First-principles data

Calculations on Ta4Ru5In in P4/mmm with DFT-r2SCAN yield a colour parameter L* of 77, an a* value of -2, a yellowness (b*) of -2 and a colour coordinate C* (CIELAB) of 3. With DFT-r2SCAN, we obtain for CaYIn2 in P4/mmm a heat of formation of -0.6 eV atom⁻¹.